| Formula | Case | Functional | Remark | Result |
|---|---|---|---|---|
| Zn and Hf co-doped wurtzite GaN (8.33% and 8.33% of cation sites, respectively) | (0001) film, ε_xx = ε_yy = +2%, single SQS cell (Ga40Zn4Hf4N48) | LDA | not checked against measurements | ε_⊥(0) relative to c at fixed strain 10.97; static dielectric constant along c at fixed strain 13.70 |
| wurtzite Al0.67Sc0.33N with Mg on 2.08% of the cation sites and Si on 2.08% of the cation sites | stress-free, one quasi-random Al30Sc16SiMgN48 cell | HSE06 | - | ε_⊥(0) relative to c at fixed strain 9.23; static dielectric constant along c at fixed strain 12.76 |
| wurtzite ZnO with Al on 4.17% of the cation sites and compensating vacancies on 2.08% of the cation sites | stress-free, one quasi-random Zn45Al2O48 cell | PBEsol | not checked against measurements; the gap is narrow, which makes responses unsure | ε_⊥(0) relative to c at fixed strain 9.84; static dielectric constant along c at fixed strain 10.60 |
| Ca and Ge co-doped wurtzite GaN (4.17% and 4.17% of cation sites, respectively) | zero pressure, one Ga44Ca2Ge2N48 SQS | r²SCAN | not checked against measurements | ε_⊥(0) relative to c at fixed strain 9.82; static dielectric constant along c at fixed strain 10.83 |
| Ca and Zr co-doped wurtzite GaN (16.7% and 16.7% of cation sites, respectively) | (0001) film, ε_xx = ε_yy = 0%, single SQS cell (Ga32Ca8Zr8N48) | PBEsol | not checked against measurements | ε_⊥(0) relative to c at fixed strain 12.26; static dielectric constant along c at fixed strain 15.21 |
| germanium-doped wurtzite Zn0.67Mg0.33O (4.17% of the cation sites) with 4.17% compensating cation vacancies | zero pressure, one Zn28Mg16Ge2O48 SQS | r²SCAN | not checked against measurements | ε_⊥(0) relative to c at fixed strain 7.54; static dielectric constant along c at fixed strain 8.85 |
| wurtzite ZnS with 33.3% Ca on the cation sublattice | zero pressure, one Zn32Ca16S48 SQS | r²SCAN | not checked against measurements | ε_⊥(0) relative to c at fixed strain 8.89; static dielectric constant along c at fixed strain 10.58; ε_∞,⊥ 4.79; out-of-plane optical dielectric constant (parallel to c) 4.88 |
| wurtzite ZnS with 4.17% Cd on the cation sublattice | zero pressure, one Zn46Cd2S48 SQS | PBEsol | not checked against measurements | ε_⊥(0) relative to c at fixed strain 8.71; static dielectric constant along c at fixed strain 9.26; ε_∞,⊥ 6.00; out-of-plane optical dielectric constant (parallel to c) 6.13 |
| wurtzite GaN with 4.17% Fe on the cation sublattice | zero pressure, one Ga46Fe2N48 SQS | LDA | not checked against measurements | ε_⊥(0) relative to c at fixed strain 10.15; static dielectric constant along c at fixed strain 11.19 |
| wurtzite AlN with Be on 4.17% of the cation sites and Ti on 4.17% of the cation sites | stress-free, one quasi-random Al44Be2Ti2N48 cell | r²SCAN | - | ε_⊥(0) relative to c at fixed strain 8.29; static dielectric constant along c at fixed strain 10.01 |
| wurtzite ZnS with 41.7% Mg on the cation sublattice | zero pressure, one Zn28Mg20S48 SQS | PBEsol | not checked against measurements | ε_⊥(0) relative to c at fixed strain 7.86; static dielectric constant along c at fixed strain 8.37; ε_∞,⊥ 5.15; out-of-plane optical dielectric constant (parallel to c) 5.25 |